With r2SCAN, we obtain for tetragonal CCo$_2$InNi (space group P4/mmm) a L* value of 72, a CIELAB a* of 0.00, a color parameter b* of 10 and a CIE 1976 a,b chroma of 10.